Computed values

crystal	symmetry	system	method	remark	result	expt.
D019 MoCo3	-	-	PBEsol+DMFT	-	highest long-lived on-site d-electron moment in the paramagnetic (PM) phase 0.238 Bohr magnetons; highest instantaneous on-site magnetic moment of the d electrons 1.765 Bohr magnetons	-
MoBiO4	Pnc2	(010) surface, 8.1 Å film	LDA	doubtful: it includes the strain energy of another functional's geometry	γ_surf 0.67 J/m²	-
CsInVCl6	P312	(11-20) surface, 9.8 Å film	r2SCAN+rVV10	not the ground state; doubtful: the cell's symmetry or starting geometry may have kept it from a lower structure	maximum atom-resolved spin moment 2.455 Bohr magnetons	-
HgZn2S3	P3m1, no. 156	-	LDA	-	lowest q = 0 optical phonon frequency ν_opt (minus sign if imaginary) 27.55 cm^-1	-
Hf4Ni3P8	P-4m2, no. 115	Te(P) (site 3 of 4), 6.25% Te	HSE06	-	DOS within ~0.4 eV of EF 0.270 states/eV per atom	-
RhPdNiAl(110)	F-43m, no. 216	6.3 Å film	HSE12s	doubtful: it includes the strain energy of another functional's geometry	γ_surf 0.83 J/m²	-
Sc2BiSbTe6	Pm	-	rVV10	-	enthalpy of formation -0.67 eV atom⁻¹	-
Pb3Sn3S2Se4(10-10)	P-3m1, no. 164	10.9 Å film	PBEsol	-	conduction band minimum below the vacuum level 4.24 eV	-
Ca4MgAg	P4/mmm, no. 123	-	r2SCAN+D3(BJ)	-	enthalpy of formation -0.11 eV atom⁻¹	-
orthorhombic Pt3Si(001)	-	5.5 Å film	r²SCAN	-	vacuum work function 5.24 eV	-
2H-SnS2	P-3m1, no. 164	Rh(Sn), 1 in 9	LDA	-	calculated width of the largest electronic gap close to EF 0.760 eV; calculated HOMO-LUMO gap 0.000 eV	undoped SnS2 (P-3m1): band gap = 2.17 eV
TaMo4Si3	C2/c, no. 15	neutral Va(Mo), 32-atom cell	HSE06	-	DOS within ~0.4 eV of EF 0.476 states/eV per atom	-
MgB2C2(001)	Pnnm, no. 58	6.9 Å film	HSE06	-	⟨dNN⟩ 1.621 Å; film thickness measured between the outermost atomic centers 6.235 Å; shortest interatomic distance 1.395 Å	-
KBa2BiO	P4/mmm, no. 123	neutral Va(Bi), 40-atom cell, from the pure elements	HSE06	doubtful: it includes the strain energy of another functional's geometry	formation energy E_f 3.68 eV	-
CsLiPbSe2	C2/m	-	PBEsol	-	lowest q = 0 optical phonon frequency ν_opt (minus sign if imaginary) 28.23 cm^-1	-
Sc3CoZn2(110)	P4/mmm, no. 123	9.0 Å film	HISS	doubtful: it includes the strain energy of another functional's geometry	γ_surf 1.62 J/m²	-
PtAu(100)	Cmmm, no. 65	5.6 Å film	HSE06	doubtful	DOS within ~0.2 eV of EF 0.313 states/eV per atom	-
Ga5AlP6	Pmm2, no. 25	Se(P) (site 1 of 4), 1 in 12	HSE06	-	substitution energy E_sub 0.98 eV	-
Ti2Al(10-10)	P63/mmc, no. 194	7.8 Å film	HSE12s	-	DOS within ~0.2 eV of EF 0.930 states/eV per atom	-
La2Pd4BiSb3	P-4m2, no. 115	-	optPBE-vdW	-	DOS within ~0.4 eV of EF 0.444 states/eV per atom	-
Cu8GaSiGe	Imm2, no. 44	-	HSE06	-	enthalpy of formation -0.04 eV atom⁻¹	-
MgRuIn2(110)	Cmcm, no. 63	9.7 Å film	HSE06	-	calculated bandgap energy 0.00 eV	-
YSc8	I4/mmm, no. 139	-	PET-OMat-S (machine-learned potential)	-	enthalpy of formation 0.06 eV atom⁻¹	-
MnCo4Ge6(001)	I-42m, no. 121	12.8 Å film	HISS	-	net magnetization 0.63 μB per atom	-